Calculated properties

[PBEsol on r2SCAN+rVV10 geometries] polar orthorhombic Hf0.5Zr0.5O2(001) thin film (space group Pca2_1) with silicon-terminated CoSi2(001) top and bottom electrodes shorted together, 8 cation planes thick, ordered alloy, fluorite-type CoSi2 strained to fit the film, abrupt single-domain model, polarization counted from cubic fluorite, with 1/2 O added and 1/2 H added for each outermost cation at its top interface, polarized away from the top interface (remark: not checked against measurements; the electrode is strained by up to 5.1%; an electrode reconstructed; includes any change in the interface's reconstruction): uncorrected OH incorporation energy at the interface, relative to the stoichiometric interface and to O2 and H2 at 0 K = -4.40 eV per OH added
[TASK] N on Si's site near the interface of pseudomorphic Si0.75Ge0.25 on Si(001), 0.3 Å into the Si0.75Ge0.25 from interface 1 (remark: one site in one model; one charge is only metastable; the same calculation in HSE06 missed its lab check): +1/0 trap level above the Si0.75Ge0.25 valence band edge = -0.19 eV
[r2SCAN meta-GGA] rock salt zirconium nitride, Ti replacing Zr (remark: not checked against measurements): formation energy sensitivity to equibiaxial tensile strain in the (001) plane, ∂E_form/∂ε = 114 meV/%, strain coefficient of the formation energy for uniaxial stress along [100], tension positive = 47 meV/%
[r2SCAN on HSE06 geometries] beta-gallium(III) oxide, complex formed by Be replacing Ga and Ca replacing Ga, charge -1, spin 1/2, on the Ga site with 4 O at a mean 1.84 Å and the Ga site with 6 O at a mean 2.00 Å, about C1 symmetry, nucleus: Ga with 6 O at 1.92 to 2.06 Å, 2.06 Å from the atom with the most spin: C_Q(⁶⁹Ga) = 15.8 MHz, net unpaired spin inside the atomic Voronoi polyhedron = -0.006 electrons
[DD-r2SCAN] 4H-silicon carbide (P6_3mc, No. 186), complex formed by vanadium replacing Si and interstitial H, at a cubic (k) Si lattice site, total spin moment 1 μB in the -1 charge state and 2 μB in the -2 charge state: trap level E_t − E_v (−1/−2) = 2.57 eV, trap depth E_c − E_t (−1/−2) = 0.94 eV
[PBEsol ΔSCF on r2SCAN+rVV10 geometries] hydroxyl-covered monoclinic HfO2(001) with a bridging OH density of 7.6 × 10¹⁴ cm⁻², surface Hf atom (bonded to 6 O, and to O of the adsorbate; 1.1 Å below the adsorbate-free surface's top heavy atom) beside intact adsorbed H2O, adsorbate coverage of 0.95 per nm² (remark: its lab check passed, but had no case like this; its calibration, in a metal, may not carry over; less sure for a transition metal in a compound): Hf 4f7/2 binding energy (referenced to the vacuum level of the adsorbate-free surface, calibrated to one measured line) = 21.11 eV
[PBEsol ΔSCF on r2SCAN+rVV10 geometries] clean Pt(111) surface, Zn atom (in C2H5Zn; bonded to C, and to 3 Pt of the surface) of the adsorbed product of the step ZnEt2 → ZnEt* + Et*, adsorbate coverage of 0.94 per nm² (remark: not checked against measurements; the program warned about the relaxation's electronic state; the product may have lower forms): work-function-corrected Zn 2p3/2 core-level shift relative to Zn bonded to 2 C in gaseous ZnEt2 (adsorbate-free surface Φ added) = -1.89 eV
[PBEsol on r2SCAN geometries] Nb4N3 (I4/mmm), Os migration by the interstitial mechanism (remark: not checked against measurements): barrier to migration parallel to the (001) plane = 2.91 eV, upper bound on the barrier to 3D long-range migration, E_m = 3.77 eV, solution energy at the highest saddle point, relative to bulk Os = 9.27 eV
[r2SCAN meta-GGA] gallium nitride, complex formed by B replacing Ga and Li replacing Ga, charge -1, C1 symmetry, atom: the defect's B, with 4 N as neighbours: single-atom spring constant k_max along the stiffest direction with all other atoms clamped = 17.8 eV/Å², middle eigenvalue of the on-site force-constant matrix with all other atoms held fixed = 15.9 eV/Å², minimum principal value of the onsite force-constant tensor Φ_ii (all other atoms clamped) = 13.6 eV/Å²
[HSE06 hybrid DFT] beta-silicon nitride, complex formed by B replacing Si and Mg replacing Si, charge -2, spin 1/2, about Cs symmetry, nucleus: N with 1 B at 1.56 Å, 1 Si at 1.74 Å and 1 Mg at 2.00 Å, with the most spin: p contribution to the site's PAW-sphere spin magnetisation = 0.517 electrons
[HISS] zinc selenide, Cr replacing Zn, total magnetic moment 4 μB for q = 0 and 5 μB for q = -1 (remark: such barriers missed their lab check, and real ones can be far lower): classical electron capture barrier at charge 0 from the configuration coordinate diagram = 0.03 eV, Marcus barrier for electron capture in charge state 0 = 0.04 eV
[r2SCAN ΔSCF on r2SCAN+rVV10 geometries] (0001) face of ruthenium with 25% of its hcp hollows filled by oxygen in a 2×2 superstructure, Ni atom (bonded to 4 C, and to 3 Ru of the surface) of intact adsorbed NiCp2, adsorbate coverage of 0.99 per nm² (remark: its lab check passed, but had no case like this; partly dissociated, with a bond stretched by over 18%; its calibration, in a metal, may not carry over; less sure for a transition metal in a compound): Ni 2p3/2 binding energy (referenced to the Fermi level, calibrated to one measured line) = 851.77 eV
[LAK with a full core hole on r2SCAN geometries] amorphous In-Ga-O with In:Ga = 1:2, O atom (neighbours Ga at 2.02 Å (which has 4 O), In at 2.10 Å (5 O), Ga at 2.20 Å (5 O), In at 2.23 Å (5 O); 2.4 Å from the defect) at an O vacancy (charge 0; the missing O was bonded to 3 In and 1 Ga; nearest metals Ga at 1.8 Å, In at 2.0 Å, In at 2.0 Å, In at 2.8 Å and In at 3.6 Å) (remark: such values missed their lab check; a learned potential made the glass): change in oxygen K-edge X-ray absorption onset energy from that of the same atom without the defect = -0.45 eV, shift in the center of gravity of the O K-edge absorption relative to the same atom without the defect = -0.35 eV
[r2SCAN+rVV10] α-cristobalite SiO2(101) with 4.9 single silanols per nm², Si atom (in C8H24GeO2SbSi2; bonded to 3 C and Sb; one of 2 alike) of the adsorbed product of the step O-Ge(OMe)3* + Sb(SiMe3)3 → O-Ge(OMe)2(Sb(SiMe3)2)* + SiMe3(OMe) (earlier: Ge(OMe)4 binds at O-H and loses OMe as MeOH), coverage 0.61 per nm² (remark: the product may have lower forms): shortest Si–C bond length = 1.86 Å, distance from Si to its farthest bonded C neighbor = 1.87 Å, length of the Si–Sb bond = 2.61 Å, z coordinate relative to the highest non-hydrogen atom of the slab without adsorbate = 2.4 Å
[r2SCAN+rVV10] a-La2Si2O7, reaction La-O + NH3 → La-NH2 + H-O of one molecule with one La-O bond, for cleavage of one 2.16 Å bond chosen for its low transition- and final-state energies, with attack on La bound to 6 O and the leaving O bridging 3 La at 127° and 138° to the cleaved bond (remark: this method missed its lab check on reaction energies; a learned potential made the glass; other bonds change too; the search is unsure in glasses with a metal; the attacked bond doesn't fully break): G(products) − G(reactants) at 25 °C with each gas at 1 bar = 0.11 eV, G(products) − G(reactants) at 400 °C with each gas at 1 bar = 0.69 eV, G(products) − G(reactants) at 900 °C with each gas at 1 bar = 1.41 eV
[RPBE//rev-vdW-DF2] H adatom on Rh(211) precovered with 11.2 H atoms per nm², slab cell with a surface area of 1.78 nm² (remark: the same calculation in rev-vdW-DF2 missed its lab check on clean surfaces; the clean surface's cell may differ in width): E_ads − E_ads(clean surface), positive if weaker = 0.15 eV
[r2SCAN meta-GGA] tantalum nitride (Ta4N3) (I4/mmm, No. 139), interstitial Na, vacancy-ordered rock-salt structure (remark: not checked against measurements; the ideal crystal is unstable in this method): solution energy of Na relative to bulk Na = 8.76 eV
[HISS] hydrogen at an interstitial site near the junction of orthorhombic-phase HfO2(100) and amorphous Al2O3, 3.5 Å from interface 1 in a-Al2O3, bonded to 1 O for q = +1 and to 2 Al for q = -1 (remark: one site in one model; a metastable level in HSE06; its depth differs with its charge; the same calculation in HSE06 missed its lab check): defect charge transition energy (+1/0) above the valence band edge of orthorhombic HfO2 = 6.49 eV
[RPBE//rev-vdW-DF2] HCOOH* dissociation to CHOH* and O* on the Ir(211) surface at a Cp precoverage of 1.6 nm⁻², slab cell with a surface area of 1.82 nm² (remark: the clean surface's cell may differ in width): E_TS(covered) − E_TS(clean), both relative to the gas phase = -0.06 eV
[r2SCAN meta-GGA] bixbyite indium(III) oxide (Ia-3, No. 206), B replacing In, host In site symmetry: C2, defect charge: +2, relaxed B position: off-site: d(B–O) for the nearest O atom among the neighbours of B and of its original site = 1.46 Å, B–O stretching force constant for the nearest O among the neighbors of B and of its initial site = 12.3 eV/Å², B–O distance for the 2nd nearest O atom among the neighbors of B and of its initial site = 1.50 Å, B–O stretching force constant for the 2nd nearest O atom among the neighbors of B and of its initial site = 10.0 eV/Å², distance r(B–O) to the 3rd nearest of the O atoms adjacent to B or to its site before relaxation = 1.51 Å, radial force constant for the 3rd shortest B–O contact (counting O atoms neighbouring B or its unrelaxed site) = 5.7 eV/Å²
[RPBE//r2SCAN+rVV10] GaAs(110) slab, initially bare, with H surface coverage of 3.0 atoms per square nanometre, removal of one surface atom as AsH3(g), 1.35 nm² slab cell (remark: not checked against measurements; an upper bound): minimum removal energy over the sites sampled, any ligands coming from the surface = 1.35 eV
[HSE06 hybrid DFT] zircon-type hafnium silicate, interstitial Pt, most stable configuration on the diffusion path (remark: not checked against measurements): V_rel (q = +2, E_F = VBM) = 12.8 Å^3, Ω_rel for q = +2 with E_F at the conduction-band minimum = 20.7 Å^3
[r2SCAN-D4//ωB97X-D3(BJ)] product complex for the gas-phase protonolysis reaction Ta(CH3O)4(OH) + H2O → Ta(CH3O)3(OH)2 + CH3OH, in the singlet electronic state (remark: not checked against measurements): enthalpy relative to the separated reactants at 298 K = -44.7 kJ/mol
[HISS + one-dimensional multiphonon theory with HSE06 coupling] rhombohedral LAO, La-site vacancy, total magnetic moment 2 μB for q = -1 and 1 μB for q = -2 (remark: from an extrapolated curve; near or past the s-wave limit, so it only shows fast capture; such values missed their lab check badly, and real capture can be far faster): direct multiphonon-emission cross section for valence-band hole capture at 300 K, q = -2 = 1.3e-13 cm²
[HSE06 hybrid DFT] wurtzite ZnO (P63mc), Ga on Zn's site next to a vacancy of Zn, in its lowest form at each charge (remark: its two charges lie on unlike sites or axes; not checked against measurements): thermodynamic transition level ε(0/-1) relative to the valence band maximum at a hydrostatic volumetric strain of -1.5% = 0.807 eV, thermodynamic transition level ε(0/-1) relative to the valence band maximum at a hydrostatic volumetric strain of +1.5% = 0.840 eV, Fermi level above E_V at which the stable charge state changes between 0 and -1, with -2% biaxial strain in the (001) plane = 0.837 eV, Fermi level above E_V at which the stable charge state changes between 0 and -1, with +2% biaxial strain in the (001) plane = 0.807 eV, CTL (0/-1) from the valence band edge at -1% strain, [100] uniaxial loading, most favourable orientation = 0.812 eV, CTL (0/-1) from the valence band edge at +1% strain, [100] uniaxial loading, most favourable orientation = 0.809 eV
[rev-vdW-DF2 on r2SCAN+rVV10 geometries] a-Ta3N5, one triplet O2 molecule, energetically preferred site in one glass model, centered 1.89 Å from the nearest atom of the unperturbed network, closest approach O–N at 2.27 Å (remark: not checked against measurements; a learned potential made the glass; bonds of the glass change; the search can miss sites where the gas takes an electron or reacts; for the intact gas, which may also react with the glass; the gas is partly an ion, which semilocal DFT favours; some of the gas's spin passes to the glass): solution energy E_sol (gas-phase reference, negative = bound) = 0.52 eV
[DD-RSH-CAM] gallium aluminum phosphide (Ga3AlP4) (P-43m, No. 215), As replacing Al, ordered alloy (remark: a charge may not be stable): q_min (lowest stable charge state) = -1 e
[G0W0@r2SCAN + r2SCAN relaxation energies] rhombohedral yttrium oxyfluoride (R-3m, No. 166), Se replacing F (remark: the host's gap may be too narrow; not converged with the cell's size; not checked against measurements): trap level E_t − E_v (+1/−1) = 2.97 eV
[RPBE//r2SCAN+rVV10] SnF4(001) facet, reaction Sn* + F* + SiBr4(g) → SnBr* + SiFBr3(g) at a top Sn atom (originally bonded to 6 F), 1.65 nm² slab cell (remark: not checked against measurements): energy change on ligand uptake = -0.82 eV
[HSE06 hybrid DFT] quartz-type germania, complex formed by Hf replacing Ge and Si replacing Ge, charge +1, spin 1/2, about C1 symmetry, nucleus: O with 1 Si at 1.61 Å and 1 Ge at 1.76 Å, 2.57 Å from the atom with the most spin (remark: HSE06, which gave the structure, may spread the hole too far): ¹⁷O isotropic hyperfine coupling constant = -2.06 MHz, anisotropic ¹⁷O hyperfine coupling constant b (A∥ = a + 2b) = -5.92 MHz, ¹⁷O quadrupolar coupling constant C_Q = -5.86 MHz, electric field gradient asymmetry parameter = 0.30, net unpaired spin inside the atomic Voronoi polyhedron = 0.032 electrons, s-orbital spin population in the atom's PAW sphere = 0.001 electrons
[rev-vdW-DF2] α-Al2O3(0001) hydroxylated to 15.3 bridge-bonded OH per nm², ordered monolayer of the silanetriol C11H27NO3Si (O-H* + R-Si(OH)3 → O-Si(OH)2R* + H2O, R = 11-aminoundecyl), coverage 5.11 molecules nm⁻², 1 per surface cell (remark: this kind of calculation missed its lab check; the silanes aren't cross-linked): z_max(molecules) − z_max(uncoated surface), excluding H atoms = 17.3 Å
[HISS] an O vacancy near the interface of amorphous ZrO2 on amorphous Al2O3, 0.0 Å into the amorphous Al2O3 from interface 1, at a site bonded to 2 Al + 1 Zr, Fermi level at the VBM of amorphous ZrO2, against O2 molecules (remark: one site in one model; not converged with the cell's size; an unsure charge correction; not checked against measurements): ΔH_f (q = +1) = 1.02 eV